Simulation summary

- MoZr5 (space group C2/m), +2.4% biaxial strain in the (001) plane, other dimensions held: r2SCAN lowest optical phonon frequency at Γ (imaginary shown as negative) -44.63 cm-1
- In3SbTe2 (space group Immm): HSE06 average DOS within approximately ±0.2 eV of the Fermi level 0.256 states/eV per atom